First-principles data

[r2SCAN meta-GGA] hexagonal Al1 Au3 La1 [#194] (remark: elastically unstable): stiffness coefficient c11 = 91.8 GPa, stiffness coefficient c12 = 144 GPa, stiffness coefficient c13 = 72.7 GPa, stiffness coefficient c33 = 133 GPa, stiffness coefficient c44 = 22.5 GPa
[r2SCAN+rVV10] monoclinic Ag1 La1 Se4 Sn2 [#10]: stiffness coefficient c44 = 34.8 GPa, stiffness coefficient c55 = 33.3 GPa, stiffness coefficient c66 = 20.3 GPa, stiffness coefficient c15 = -16.8 GPa, stiffness coefficient c25 = 10.5 GPa, stiffness coefficient c35 = -3.3 GPa
[r2SCAN meta-GGA] YSbF8 [P21/m]: stiffness coefficient c46 = 1.2 GPa
[r2SCAN meta-GGA] orthorhombic P14 Pb1 Zn1 [#62]: stiffness coefficient c11 = 34.9 GPa, stiffness coefficient c12 = 7.7 GPa, stiffness coefficient c13 = 7.8 GPa, stiffness coefficient c22 = 183 GPa, stiffness coefficient c23 = 18.5 GPa, stiffness coefficient c33 = 44.2 GPa